Relaxed structures from a DFT study of these cases:
- N on O's site with added F near the interface of amorphous HfO2 on amorphous In2O3
- N on O's site near the interface of amorphous HfO2 on amorphous In2O3

They can include metastable forms and reference structures, such as a clean host or a free molecule. Learned potentials proposed many of the starting structures, and made any amorphous part.

A periodic cell (FHf40In52NO157, charge +6), relaxed in r2SCAN:
251
Lattice="11 0 0 0 11 0 0 0 26.2338" pbc="T T T"
Hf 5.847 5.17 0.277
O 9.626 7.114 0.26
Hf 7.834 8.167 0.288
O 5.856 9.39 0.279
In 2.042 5.57 0.426
O 4.177 6.239 0.392
O 1.089 0.788 0.563
O 10.908 4.531 0.626
In 9.804 0.145 0.653
O 7.719 0.897 0.764
O 2.743 3.606 0.922
O 2.836 9.739 1.035
In 4.162 8.155 1.151
In 0.87 2.743 1.371
In 5.738 0.232 1.454
O 3.812 1.285 1.645
In 0.106 8.282 1.719
O 8.818 9.434 1.696
O 1.997 7.24 1.836
O 9.949 1.931 1.881
O 6.967 7.362 1.916
In 7.91 2.723 2.055
O 5.576 4.551 2.145
In 2.207 0.133 2.452
In 10.263 5.096 2.617
O 6.095 1.927 2.696
In 4.211 3.037 2.815
O 8.29 4.642 2.838
O 1.315 4.793 2.925
O 0.47 9.979 3.05
O 4.535 7.388 3.197
O 10.46 7.06 3.275
O 5.754 10.106 3.332
O 1.415 1.943 3.364
In 6.646 5.929 3.359
In 7.626 9.006 3.378
In 2.675 6.363 3.581
In 10.313 1.462 3.903
O 8.27 1.939 4.136
O 10.344 3.573 4.488
O 3.461 4.519 4.458
O 2.937 10.497 4.489
In 6.408 0.938 4.62
O 7.937 7.324 4.578
O 4.443 2.069 4.741
In 4.428 8.924 4.658
In 1.42 3.74 4.782
In 1.064 9.623 5.033
O 7.766 10.312 5.029
O 6.495 4.947 5.213
O 2.478 7.826 5.188
In 10.076 6.877 5.253
In 8.419 3.575 5.493
O 10.624 0.337 5.582
O 0.813 5.614 5.911
In 4.912 3.784 5.952
In 3.288 0.921 6.06
O 5.327 7.843 6.216
O 10.633 8.654 6.237
O 6.715 2.493 6.289
O 8.986 5.492 6.341
In 7.076 6.596 6.41
O 5.219 10.831 6.422
O 1.742 2.506 6.523
In 9.001 10.068 6.566
In 2.511 6.506 6.899
F 1.723 10.678 6.992
In 0.102 1.5 7.361
O 4.118 5.153 7.419
O 9.571 2.998 7.451
O 7.931 8.306 7.464
O 4.138 2.136 7.611
In 10.582 4.912 7.653
In 5.942 9.202 7.688
In 6.063 1.32 7.86
O 10.148 10.837 8.203
O 1.967 7.778 8.439
In 0.237 8.909 8.371
O 3.654 9.835 8.418
O 1.545 4.965 8.459
O 7.236 5.561 8.47
O 10.445 6.887 8.545
In 2.832 3.389 8.566
O 7.23 10.737 8.564
In 5.287 5.716 9.204
In 8.511 7.226 9.199
O 5.374 7.854 9.18
In 8.161 3.645 9.345
O 6.397 2.635 9.37
O 1.267 2.058 9.48
N 3.245 10.069 9.52
O 1.965 10.197 9.747
O 9.915 4.637 9.754
In 1.214 6.417 9.946
O 9.821 9.048 10.008
In 8.817 10.927 9.976
O 4.085 4.187 10.112
O 9.224 1.926 10.533
O 3.992 10.255 10.524
In 0.021 3.215 10.775
In 1.952 0.861 11.117
O 2.909 7.306 11.141
O 7.708 7.495 11.056
In 5.401 2.802 11.222
In 4.933 8.185 11.165
O 7.299 4.14 11.406
O 5.374 6.149 11.383
O 1.45 4.722 11.454
O 0.197 7.054 11.636
O 3.53 1.883 11.768
In 3.486 5.32 11.902
In 9.439 8.241 11.99
O 8.642 10.299 12.114
O 6.583 1.333 12.161
In 8.256 2.602 12.45
In 7.194 5.981 12.487
O 10.204 3.487 12.746
O 0.763 1.101 12.753
In 1.772 7.824 12.894
In 10.785 5.426 12.973
O 5.684 8.862 12.968
O 4.673 3.908 13.06
In 6.817 10.566 13.19
O 9.046 6.581 13.33
O 10.999 8.915 13.424
O 3.144 9.202 13.532
In 10.128 10.785 13.587
In 3.105 2.634 13.688
O 3.336 6.425 13.775
O 9.156 1.555 14.064
O 1.46 3.857 14.179
O 7.273 3.525 14.28
O 6.147 6.215 14.393
Hf 0.029 2.498 14.632
O 0.658 6.438 14.606
O 3.68 1.002 14.734
Hf 4.561 8.103 14.7
O 8.857 9.318 14.785
Hf 5.546 4.307 14.906
In 2.221 10.494 14.866
O 6.861 0.378 15.139
O 0.39 0.438 15.223
Hf 10.43 8.074 15.37
Hf 2.336 5.526 15.47
O 3.596 3.895 15.617
Hf 7.938 2.193 15.721
O 9.717 3.606 15.661
O 6.278 8.521 15.661
O 1.301 8.761 15.68
O 3.891 9.704 16.098
O 9.175 6.513 16.214
O 3.449 7.095 16.237
Hf 4.95 0.589 16.32
O 5.916 2.583 16.341
Hf 7.159 6.904 16.435
O 0.95 2.362 16.549
O 9.139 0.812 16.629
Hf 8.084 10.057 16.552
O 5.823 5.33 16.691
O 10.096 9.353 17.015
Hf 9.386 4.739 17.318
O 1.761 5.006 17.302
Hf 2.404 8.498 17.384
Hf 0.106 0.713 17.467
O 8.084 3.213 17.543
O 6.309 10.723 17.529
O 3.677 1.193 17.687
Hf 2.532 3.065 17.715
O 7.747 8.348 17.703
O 1.575 10.361 17.862
O 0.735 7.437 18.023
Hf 6.296 3.988 18.083
O 7.683 5.63 18.26
O 4.377 3.556 18.48
O 10.637 4.452 18.76
O 1.492 1.651 18.944
O 8.54 10.291 18.868
Hf 10.098 8.603 18.964
O 10.077 1.558 19.061
O 3.24 9.025 19.186
Hf 6.61 9.644 19.192
Hf 1.235 5.816 19.341
Hf 2.959 0.117 19.423
O 5.856 7.819 19.376
O 3.164 6.268 19.502
O 2.126 3.87 19.616
O 9.033 7.255 19.92
O 5.003 10.715 19.919
O 6.147 4.447 20.1
Hf 0.221 2.927 20.163
Hf 7.163 6.395 20.264
O 10.605 9.967 20.296
Hf 8.955 0.587 20.466
Hf 4.116 3.663 20.5
O 0.477 7.471 20.523
Hf 4.063 7.622 20.51
O 7.241 1.797 20.611
O 3.7 1.702 20.764
O 7.221 10.233 21.095
O 0.31 4.908 21.155
O 1.992 10.73 21.222
O 8.474 5.103 21.264
O 9.599 2.481 21.392
O 5.514 6.633 21.512
Hf 5.661 0.772 21.554
Hf 9.919 6.513 21.839
Hf 0.907 9.083 21.754
Hf 7.502 3.476 21.877
O 3.217 4.713 21.936
O 1.104 2.454 21.993
O 7.829 7.541 22.043
O 2.791 8.043 22.003
O 5.404 2.863 22.145
O 9.359 0.115 22.408
O 10.052 8.498 22.619
O 4.305 10.901 22.729
Hf 2.528 1.066 22.816
Hf 8.104 9.529 22.916
Hf 1.353 4.413 22.998
O 0.714 6.452 23.126
O 6.518 4.787 23.236
Hf 10.268 1.759 23.335
Hf 6.501 6.806 23.447
O 6.824 0.34 23.546
O 8.277 2.812 23.584
Hf 4.476 4.385 23.564
O 6.216 8.837 23.645
O 0.868 0.569 23.836
O 3.027 2.818 23.781
O 1.209 8.999 23.819
O 9.282 6.226 23.895
O 4.564 6.432 23.871
Hf 2.653 7.289 23.965
O 10.851 3.629 24.101
O 2.547 5.192 24.484
Hf 5.075 10.269 24.552
Hf 10.521 7.823 24.671
O 3.202 0.431 24.82
O 8.666 9.006 24.812
O 3.552 8.862 24.943
O 9.38 1.111 25.067
Hf 7.435 1.729 25.103
In 9.409 4.689 25.315
O 5.059 3.743 25.417
O 6.925 6.586 25.511
Hf 1.807 10.146 25.491
O 5.518 1.038 25.643
O 1.293 7.228 25.573
In 3.637 2.182 25.868
O 7.733 3.681 26.211
O 10.954 9.464 26.183

A periodic cell (FHf40In52NO157, charge +4), relaxed in r2SCAN:
251
Lattice="11 0 0 0 11 0 0 0 26.2338" pbc="T T T"
O 9.581 7.007 0.205
Hf 7.783 8.059 0.267
O 5.839 9.324 0.294
Hf 5.884 5.254 0.353
In 2.027 5.529 0.441
O 4.149 6.218 0.351
O 1.042 0.743 0.563
In 9.774 0.105 0.663
O 10.911 4.508 0.68
O 7.724 0.842 0.765
O 2.716 3.561 0.912
O 2.781 9.712 1.039
In 4.111 8.126 1.136
In 0.845 2.699 1.366
In 5.756 0.178 1.475
O 3.819 1.238 1.642
O 6.809 6.868 1.561
In 0.14 8.246 1.747
O 8.717 9.292 1.691
O 2.015 7.212 1.839
O 9.93 1.872 1.913
In 7.91 2.718 2.076
O 5.52 4.49 2.18
In 2.192 0.117 2.467
O 6.115 1.867 2.698
In 10.277 5.055 2.706
In 4.217 2.981 2.837
O 8.289 4.634 2.846
O 1.351 4.801 2.942
O 0.444 9.951 3.06
O 4.566 7.396 3.174
O 1.407 1.94 3.339
O 10.42 7.055 3.296
O 5.825 10.068 3.345
In 6.616 5.902 3.371
In 7.728 9.114 3.497
In 2.708 6.354 3.601
In 10.301 1.473 3.959
O 8.273 2.017 4.154
O 10.37 3.597 4.492
O 3.47 4.558 4.532
O 7.834 7.331 4.489
O 2.955 10.507 4.458
In 4.432 8.938 4.643
In 6.441 0.979 4.67
O 4.451 2.091 4.744
In 1.457 3.729 4.799
O 7.957 10.453 5.022
In 1.062 9.659 5.067
O 6.506 4.964 5.247
O 2.474 7.83 5.157
In 10.168 6.908 5.313
O 10.687 0.378 5.628
In 8.436 3.613 5.551
O 0.834 5.608 5.912
In 4.93 3.795 6.002
In 3.35 0.894 6.114
O 5.282 7.887 6.234
O 6.752 2.51 6.331
O 8.997 5.559 6.335
O 10.629 8.695 6.289
O 5.308 10.893 6.297
In 7.048 6.646 6.403
O 1.805 2.456 6.472
In 8.975 10.107 6.716
In 2.577 6.478 6.875
F 1.829 10.551 6.937
In 0.177 1.553 7.416
O 9.607 3.035 7.436
O 4.218 5.235 7.45
O 7.859 8.335 7.425
O 4.222 2.289 7.54
In 10.6 4.925 7.7
In 5.763 9.274 7.748
In 6.057 1.329 7.904
O 10.252 10.892 8.249
O 1.598 4.944 8.416
O 2.012 7.685 8.408
In 0.41 8.985 8.448
O 7.377 10.774 8.401
O 7.296 5.555 8.502
In 2.887 3.395 8.629
O 10.464 6.888 8.563
O 4.041 10.464 8.56
In 8.514 7.31 9.146
In 5.355 5.793 9.259
O 5.54 7.886 9.265
O 1.331 2.072 9.385
In 8.215 3.695 9.429
O 6.494 2.572 9.452
N 3.415 9.722 9.509
O 2.013 10.096 9.578
O 10.064 4.524 9.833
In 1.211 6.359 9.927
O 9.798 9.068 9.948
In 8.853 10.977 9.938
O 4.17 4.235 10.122
O 9.198 1.938 10.594
O 3.885 10.227 10.79
In 2.208 0.691 10.875
In 0.123 3.015 10.902
O 7.803 7.437 11.048
In 5.409 2.788 11.237
O 2.842 7.232 11.177
In 4.746 8.306 11.165
O 7.289 4.205 11.457
O 1.462 4.696 11.49
O 5.348 6.269 11.452
O 0.172 7.072 11.592
O 3.472 2.039 11.691
In 3.504 5.311 11.912
In 9.454 8.285 11.945
O 8.648 10.331 12.065
O 0.71 1.216 12.294
O 6.559 1.357 12.272
In 8.224 2.642 12.48
In 7.177 6.08 12.518
O 10.169 3.52 12.826
In 10.744 5.456 12.88
In 1.735 7.804 12.892
O 5.714 8.834 13.02
O 4.676 3.907 13.102
In 6.861 10.536 13.208
In 10.259 10.938 13.313
O 9.075 6.689 13.403
O 10.993 8.998 13.366
In 3.067 2.62 13.629
O 3.145 9.124 13.562
O 3.397 6.373 13.828
O 9.146 1.556 14.064
O 1.462 3.846 14.207
O 7.262 3.561 14.335
O 6.166 6.239 14.454
O 0.671 6.471 14.516
O 3.678 1.008 14.702
Hf 10.977 2.573 14.661
Hf 4.587 8.061 14.684
O 8.783 9.332 14.74
Hf 5.509 4.316 14.93
In 2.242 10.467 14.855
O 0.467 0.535 14.999
O 6.844 0.392 15.158
Hf 10.347 8.095 15.26
Hf 2.316 5.533 15.455
Hf 7.907 2.196 15.727
O 9.68 3.631 15.708
O 3.566 3.895 15.678
O 1.232 8.775 15.653
O 6.246 8.524 15.751
O 3.871 9.716 16.105
O 9.161 6.52 16.231
Hf 4.926 0.578 16.307
O 3.397 7.108 16.254
O 5.887 2.592 16.353
Hf 7.139 6.906 16.466
Hf 8.08 10.066 16.517
O 9.155 0.827 16.607
O 0.898 2.357 16.579
O 5.781 5.343 16.726
O 10.072 9.366 16.956
O 1.711 5.011 17.297
Hf 2.339 8.506 17.349
Hf 9.354 4.755 17.35
Hf 0.071 0.732 17.48
O 6.298 10.738 17.532
O 8.055 3.211 17.564
O 3.659 1.194 17.682
Hf 2.516 3.085 17.7
O 7.803 8.363 17.721
O 1.546 10.392 17.825
O 0.697 7.449 18.035
Hf 6.261 3.98 18.086
O 7.652 5.631 18.271
O 4.352 3.54 18.5
O 10.61 4.45 18.784
Hf 10.028 8.603 18.907
O 8.533 10.323 18.854
O 1.482 1.658 18.957
O 10.071 1.555 19.073
O 3.183 9.04 19.153
Hf 6.606 9.649 19.175
Hf 1.212 5.822 19.339
O 5.843 7.822 19.321
Hf 2.935 0.123 19.412
O 3.134 6.284 19.5
O 2.111 3.88 19.614
O 9.014 7.245 19.908
O 4.979 10.672 19.941
O 6.126 4.429 20.108
Hf 0.218 2.926 20.174
Hf 7.14 6.391 20.254
O 10.578 9.938 20.267
Hf 8.949 0.575 20.477
Hf 4.1 3.641 20.52
O 0.459 7.446 20.531
Hf 4.031 7.663 20.47
O 7.224 1.774 20.61
O 3.683 1.681 20.767
O 7.223 10.215 21.088
O 0.292 4.891 21.17
O 8.461 5.088 21.23
O 1.957 10.73 21.219
O 9.59 2.465 21.396
O 5.47 6.658 21.451
Hf 5.652 0.746 21.572
Hf 0.88 9.069 21.737
Hf 9.906 6.493 21.822
Hf 7.478 3.467 21.862
O 1.091 2.449 22.009
O 3.198 4.676 21.952
O 7.808 7.526 22.028
O 2.778 8.064 21.989
O 5.388 2.818 22.155
O 9.355 0.096 22.418
O 10.032 8.482 22.61
O 4.277 10.892 22.744
Hf 2.506 1.052 22.831
Hf 8.087 9.515 22.919
Hf 1.336 4.403 23.013
O 6.468 4.794 23.14
O 0.746 6.457 23.1
Hf 10.241 1.767 23.35
Hf 6.416 6.815 23.379
O 6.803 0.326 23.54
O 8.238 2.783 23.567
Hf 4.464 4.359 23.602
O 6.176 8.845 23.61
O 3.028 2.791 23.797
O 4.498 6.426 23.814
O 1.175 8.999 23.821
O 0.847 0.572 23.857
O 9.347 6.185 23.856
Hf 2.615 7.276 23.957
O 10.829 3.626 24.126
O 2.522 5.168 24.5
Hf 5.049 10.253 24.56
Hf 10.498 7.799 24.656
O 3.185 0.421 24.849
O 8.627 8.946 24.806
O 3.521 8.851 24.945
O 9.36 1.093 25.07
Hf 7.425 1.737 25.122
O 6.932 6.53 25.334
O 5.105 3.754 25.432
In 9.416 4.754 25.39
Hf 1.77 10.145 25.497
O 1.259 7.198 25.581
O 5.525 1.001 25.658
In 3.681 2.182 25.882
O 7.763 3.655 26.226
O 10.907 9.415 26.215

A periodic cell (FHf40In52NO157, charge +5, net moment 1 μB), relaxed in r2SCAN:
251
Lattice="11 0 0 0 11 0 0 0 26.2338" pbc="T T T"
O 9.557 7.039 0.226
Hf 5.808 5.181 0.279
Hf 7.78 8.158 0.284
O 5.852 9.387 0.265
O 4.139 6.224 0.431
O 1.04 0.758 0.509
In 2.033 5.572 0.457
In 9.764 0.125 0.662
O 10.987 4.555 0.73
O 7.685 0.913 0.803
O 2.758 3.558 0.899
O 2.757 9.766 1.005
In 4.083 8.193 1.073
In 0.843 2.688 1.277
In 5.749 0.227 1.466
O 3.833 1.224 1.594
O 8.818 9.377 1.72
O 1.869 7.269 1.782
In 0.007 8.31 1.786
O 9.938 1.892 1.893
O 6.911 7.368 1.938
In 7.934 2.722 2.069
O 5.618 4.563 2.168
In 2.162 0.136 2.446
In 4.224 3.016 2.645
O 8.465 4.656 2.659
O 6.089 1.933 2.816
In 10.479 5.06 2.797
O 1.622 4.844 3.001
O 4.338 7.691 3.12
O 0.462 9.979 3.12
O 1.395 1.985 3.251
In 6.908 5.858 3.317
O 10.601 7.04 3.409
In 7.602 8.992 3.432
O 5.831 10.201 3.354
In 2.564 6.654 3.644
In 10.401 1.565 3.957
O 8.363 2.057 4.174
O 10.48 3.695 4.528
O 2.908 10.721 4.489
O 8.001 7.309 4.586
In 4.364 9.147 4.622
In 6.57 0.951 4.658
O 3.903 2.717 4.67
In 1.664 3.83 4.821
O 7.868 10.33 5.042
O 6.609 4.948 5.159
O 3.349 5.257 5.15
In 1.052 9.756 5.154
O 2.457 8.065 5.294
In 10.083 7.002 5.396
O 10.611 0.395 5.635
In 8.481 3.643 5.59
In 3.264 1.191 6.03
O 0.82 5.792 5.97
O 5.465 8.131 6.035
In 4.91 4.035 6.059
O 6.639 2.547 6.172
O 5.144 0.076 6.346
O 1.639 2.536 6.433
In 6.948 6.606 6.416
O 10.664 8.753 6.445
O 9.035 5.56 6.467
In 8.984 10.111 6.687
In 2.798 6.461 6.8
F 1.79 10.824 7.046
In 0.141 1.527 7.435
O 4.835 5.757 7.419
O 7.913 8.241 7.431
O 9.589 3.052 7.454
O 4.146 2.517 7.59
In 10.823 4.876 7.567
In 5.958 9.281 7.661
In 6.004 1.466 7.816
O 2.474 8.42 8.203
N 3.486 9.202 8.203
O 1.978 5.061 8.337
O 7.267 10.824 8.342
O 10.107 10.931 8.302
O 7.452 5.5 8.586
O 10.797 6.942 8.652
In 0.201 9.056 8.655
O 3.439 10.221 8.895
In 8.676 7.161 9.087
In 2.928 3.3 9.16
O 1.275 1.898 9.32
O 6.713 2.496 9.39
In 8.402 3.69 9.379
In 5.585 5.955 9.416
O 5.575 8.122 9.378
O 10.384 4.457 9.701
O 9.401 8.999 9.879
In 8.691 0.005 9.977
O 4.458 4.359 10.148
In 1.104 5.939 10.065
O 0.918 9.764 10.478
In 2.18 0.376 10.632
O 9.271 1.936 10.619
O 3.608 1.867 10.936
O 2.843 7.06 10.946
In 0.197 2.867 10.97
O 8.005 7.041 11.033
In 5.552 2.784 11.124
O 1.869 4.266 11.202
In 4.745 8.379 11.254
O 7.361 4.196 11.406
O 5.412 6.399 11.592
O 0.166 6.874 11.666
O 3.358 9.89 11.694
In 9.408 8.249 11.921
In 3.622 5.326 11.975
In 1.625 8.455 11.989
O 6.648 1.309 12.12
O 8.595 10.286 12.098
O 1.118 1.416 12.356
In 8.263 2.663 12.469
In 7.252 5.984 12.631
O 10.223 3.604 12.773
O 4.593 3.623 12.993
In 2.911 2.364 13.054
O 5.668 8.86 13.112
In 10.686 5.522 13.198
In 6.772 10.57 13.196
O 10.984 8.957 13.304
O 9.087 6.824 13.569
O 2.991 8.698 13.599
In 10.015 10.759 13.643
O 9.194 1.614 14.017
O 1.548 3.83 14.13
O 3.793 5.942 14.055
O 7.177 3.578 14.255
O 3.664 0.975 14.457
O 6.29 6.213 14.514
Hf 0.075 2.564 14.635
Hf 4.64 7.897 14.742
In 2.275 10.393 14.693
O 0.612 6.361 14.827
O 8.804 9.358 14.771
O 0.505 0.513 14.941
Hf 5.327 4.301 14.884
O 6.851 0.41 15.115
Hf 10.393 8.037 15.297
Hf 2.329 5.457 15.491
O 9.701 3.658 15.63
Hf 7.89 2.246 15.664
O 1.202 8.845 15.653
O 6.234 8.468 15.813
O 3.533 3.812 15.858
O 3.862 9.715 15.99
Hf 4.872 0.586 16.194
O 3.343 7.117 16.249
O 5.865 2.593 16.283
O 9.175 6.519 16.3
O 9.147 0.838 16.536
Hf 7.152 6.853 16.51
Hf 8.052 10.086 16.549
O 0.869 2.345 16.562
O 5.73 5.317 16.709
O 10.064 9.396 16.977
Hf 9.375 4.723 17.325
O 1.71 4.996 17.346
Hf 2.304 8.522 17.337
Hf 0.052 0.713 17.475
O 8.04 3.208 17.5
O 6.22 10.723 17.462
O 3.612 1.145 17.59
Hf 2.531 3.071 17.664
O 7.819 8.363 17.748
O 1.515 10.373 17.872
O 0.681 7.454 18.031
Hf 6.236 3.961 18.055
O 7.64 5.599 18.266
O 4.365 3.433 18.523
O 10.599 4.43 18.787
O 8.459 10.381 18.813
O 1.469 1.643 18.944
Hf 9.989 8.581 18.893
O 10.053 1.545 19.053
O 3.209 9.018 19.133
Hf 6.554 9.669 19.146
Hf 1.212 5.801 19.339
O 5.839 7.82 19.344
Hf 2.916 0.117 19.383
O 3.146 6.236 19.532
O 2.105 3.859 19.625
O 9.004 7.21 19.917
O 4.96 10.726 19.898
O 6.096 4.447 20.091
Hf 0.213 2.911 20.16
Hf 7.12 6.385 20.257
O 10.503 9.92 20.262
Hf 8.92 0.578 20.462
Hf 4.067 3.645 20.511
O 0.444 7.436 20.529
Hf 4.028 7.638 20.478
O 7.199 1.782 20.601
O 3.64 1.68 20.789
O 7.186 10.21 21.071
O 0.275 4.879 21.168
O 1.926 10.713 21.187
O 8.431 5.088 21.26
O 9.572 2.459 21.377
Hf 5.62 0.757 21.548
O 5.473 6.657 21.507
Hf 0.85 9.06 21.716
Hf 9.885 6.488 21.826
Hf 7.454 3.462 21.855
O 1.055 2.447 22.022
O 3.17 4.692 21.962
O 7.798 7.526 22.038
O 2.759 8.039 21.981
O 5.363 2.841 22.144
O 9.324 0.101 22.411
O 10.014 8.482 22.616
O 4.265 10.855 22.705
Hf 2.484 1.032 22.791
Hf 8.065 9.516 22.904
Hf 1.3 4.398 23.02
O 0.685 6.431 23.113
O 6.474 4.771 23.22
Hf 10.22 1.765 23.336
Hf 6.465 6.788 23.429
O 6.776 0.313 23.531
O 8.217 2.746 23.538
Hf 4.436 4.365 23.57
O 6.179 8.813 23.64
O 0.824 0.56 23.833
O 3.009 2.777 23.783
O 1.178 8.986 23.791
O 9.256 6.216 23.892
O 4.531 6.409 23.884
Hf 2.613 7.266 23.941
O 10.795 3.631 24.161
O 2.516 5.163 24.498
Hf 5.05 10.254 24.533
Hf 10.487 7.813 24.655
O 3.173 0.386 24.79
O 8.619 8.995 24.815
O 3.524 8.82 24.962
O 9.33 1.089 25.076
Hf 7.411 1.745 25.1
O 5.051 3.729 25.428
In 9.427 4.804 25.455
O 6.881 6.583 25.513
O 1.254 7.194 25.529
Hf 1.747 10.129 25.466
O 5.507 1.02 25.629
In 3.625 2.139 25.818
O 7.739 3.673 26.194
O 10.901 9.427 26.189

A periodic cell (FHf40In52NO157, charge +6), relaxed in HSE06:
251
Lattice="11 0 0 0 11 0 0 0 26.2338" pbc="T T T"
Hf 5.839 5.175 0.287
O 9.63 7.128 0.289
Hf 7.844 8.151 0.307
O 5.833 9.391 0.292
In 2.051 5.545 0.409
O 4.175 6.238 0.393
O 1.086 0.777 0.567
O 10.915 4.498 0.624
In 9.794 0.124 0.652
O 7.719 0.888 0.761
O 2.729 3.588 0.905
O 2.821 9.735 1.033
In 4.141 8.157 1.134
In 0.872 2.717 1.363
In 5.743 0.23 1.459
O 3.82 1.29 1.662
In 0.134 8.259 1.722
O 8.785 9.443 1.704
O 1.982 7.192 1.815
O 9.95 1.893 1.887
O 6.953 7.35 1.931
In 7.928 2.701 2.044
O 5.582 4.559 2.161
In 2.208 0.127 2.448
In 10.3 5.088 2.602
O 6.119 1.92 2.693
O 8.332 4.629 2.744
In 4.245 3.031 2.825
O 1.333 4.787 2.942
O 0.526 9.917 3.053
O 4.476 7.452 3.163
In 6.751 5.884 3.345
O 10.469 7.035 3.271
O 5.761 10.126 3.344
O 1.401 1.933 3.351
In 7.601 9.01 3.378
In 2.69 6.361 3.567
In 10.312 1.501 3.909
O 8.275 1.976 4.158
O 10.349 3.594 4.483
O 3.465 4.517 4.46
O 2.956 10.506 4.506
In 6.424 0.962 4.631
O 7.968 7.335 4.565
In 4.424 8.929 4.637
O 4.479 2.091 4.746
In 1.425 3.745 4.782
In 1.099 9.613 5.031
O 7.772 10.331 5.013
O 6.509 4.977 5.215
In 10.102 6.858 5.242
O 2.483 7.806 5.191
O 10.637 0.322 5.539
In 8.446 3.568 5.55
O 0.804 5.606 5.93
In 4.92 3.82 5.955
In 3.312 0.951 6.056
O 5.383 7.921 6.189
O 10.658 8.639 6.223
O 6.722 2.523 6.309
O 8.988 5.508 6.343
In 7.089 6.639 6.388
O 1.736 2.49 6.496
In 9.047 10.046 6.491
O 5.23 10.892 6.471
In 2.482 6.512 6.907
F 1.732 10.714 6.976
In 0.102 1.484 7.316
O 9.619 3.001 7.418
O 4.119 5.21 7.407
O 7.936 8.352 7.458
O 4.142 2.218 7.587
In 10.574 4.92 7.668
In 5.948 9.246 7.699
In 6.056 1.365 7.879
O 10.111 10.838 8.156
O 1.916 7.777 8.439
In 0.19 8.897 8.378
O 3.61 9.819 8.434
O 1.541 4.973 8.463
O 7.226 5.595 8.475
In 2.825 3.405 8.59
O 10.408 6.885 8.573
O 7.127 10.769 8.683
In 5.275 5.747 9.189
In 8.476 7.263 9.185
O 5.38 7.878 9.176
O 6.389 2.679 9.386
In 8.136 3.692 9.408
O 1.29 2.083 9.516
N 3.208 10.071 9.522
O 9.921 4.605 9.745
O 1.948 10.225 9.749
In 1.209 6.419 9.95
O 9.805 9.086 10.003
In 8.792 10.946 9.967
O 4.088 4.21 10.11
O 9.208 1.932 10.543
O 3.955 10.256 10.514
In 0.016 3.205 10.789
In 1.964 0.874 11.132
O 2.906 7.313 11.141
O 7.725 7.503 11.052
In 5.397 2.815 11.233
In 4.92 8.197 11.152
O 7.308 4.155 11.437
O 5.373 6.169 11.366
O 1.443 4.742 11.453
O 0.199 7.074 11.627
O 3.537 1.89 11.786
In 3.487 5.336 11.895
In 9.444 8.258 11.977
O 8.634 10.303 12.121
O 6.581 1.359 12.177
In 8.259 2.606 12.465
In 7.193 6.008 12.473
O 0.724 1.109 12.716
O 10.205 3.507 12.748
In 1.764 7.83 12.888
O 5.652 8.898 12.945
In 10.777 5.446 12.952
O 4.671 3.922 13.05
In 6.807 10.581 13.175
O 9.05 6.595 13.303
O 10.993 8.919 13.419
O 3.115 9.209 13.539
In 10.128 10.787 13.582
In 3.13 2.638 13.701
O 3.33 6.435 13.764
O 9.166 1.556 14.064
O 1.48 3.835 14.176
O 7.281 3.507 14.289
O 6.166 6.201 14.372
Hf 0.035 2.498 14.624
O 0.66 6.433 14.585
O 3.671 1.002 14.747
Hf 4.542 8.114 14.689
O 8.867 9.316 14.791
Hf 5.562 4.307 14.893
In 2.222 10.49 14.887
O 6.866 0.369 15.132
O 0.401 0.442 15.206
Hf 10.426 8.068 15.361
Hf 2.339 5.524 15.457
O 3.615 3.907 15.603
O 6.264 8.504 15.633
Hf 7.947 2.183 15.725
O 9.721 3.59 15.672
O 1.29 8.76 15.689
O 3.888 9.704 16.096
O 9.17 6.504 16.209
O 3.437 7.102 16.222
Hf 4.957 0.589 16.322
O 5.921 2.575 16.34
Hf 7.153 6.903 16.421
O 0.958 2.357 16.544
O 9.15 0.801 16.631
Hf 8.093 10.049 16.552
O 5.834 5.324 16.673
O 10.079 9.312 17.024
Hf 9.381 4.734 17.317
O 1.774 5 17.291
Hf 2.398 8.495 17.386
Hf 0.115 0.722 17.467
O 8.079 3.212 17.54
O 6.319 10.725 17.525
O 3.679 1.186 17.687
Hf 2.536 3.063 17.712
O 7.703 8.348 17.691
O 1.566 10.356 17.871
O 0.743 7.43 18.038
Hf 6.294 3.988 18.075
O 7.677 5.625 18.255
O 4.381 3.546 18.483
O 10.643 4.447 18.751
O 1.499 1.653 18.937
O 8.544 10.271 18.874
Hf 10.105 8.592 18.98
O 10.089 1.541 19.067
O 3.249 9.026 19.178
Hf 6.612 9.639 19.187
Hf 1.237 5.808 19.341
Hf 2.963 0.113 19.427
O 5.858 7.821 19.401
O 3.157 6.279 19.505
O 2.131 3.867 19.61
O 9.018 7.258 19.927
O 5.01 10.71 19.924
O 6.148 4.437 20.094
Hf 0.225 2.92 20.162
Hf 7.161 6.388 20.274
O 10.604 9.956 20.312
Hf 8.963 0.57 20.474
Hf 4.121 3.649 20.501
O 0.459 7.464 20.527
Hf 4.061 7.624 20.514
O 7.249 1.784 20.633
O 3.703 1.689 20.769
O 0.309 4.894 21.15
O 7.226 10.221 21.096
O 1.995 10.717 21.224
O 8.471 5.094 21.268
O 9.615 2.452 21.392
O 5.509 6.628 21.515
Hf 5.67 0.756 21.559
Hf 9.917 6.503 21.85
Hf 0.901 9.074 21.765
Hf 7.494 3.47 21.883
O 3.221 4.693 21.934
O 1.112 2.447 21.99
O 2.782 8.045 22.001
O 5.405 2.855 22.14
O 7.83 7.515 22.068
O 9.356 0.094 22.415
O 10.047 8.477 22.633
O 4.309 10.903 22.738
Hf 2.537 1.061 22.812
Hf 8.098 9.514 22.926
Hf 1.355 4.4 22.988
O 0.731 6.441 23.102
O 6.508 4.78 23.238
Hf 10.27 1.738 23.333
Hf 6.473 6.802 23.453
O 6.821 0.321 23.554
O 8.279 2.787 23.576
Hf 4.467 4.373 23.57
O 6.208 8.831 23.647
O 0.878 0.554 23.827
O 3.035 2.807 23.784
O 1.194 8.983 23.831
O 9.325 6.193 23.923
O 4.546 6.422 23.869
Hf 2.635 7.28 23.962
O 10.857 3.604 24.093
O 2.544 5.178 24.473
Hf 5.068 10.261 24.563
Hf 10.515 7.807 24.685
O 3.204 0.432 24.83
O 8.657 8.98 24.82
O 3.534 8.861 24.939
O 9.384 1.095 25.071
Hf 7.44 1.714 25.104
In 9.423 4.637 25.307
O 5.055 3.747 25.428
O 6.916 6.581 25.516
Hf 1.798 10.153 25.489
O 5.52 1.033 25.649
O 1.281 7.189 25.562
In 3.65 2.175 25.874
O 7.747 3.654 26.194
O 10.956 9.453 26.201
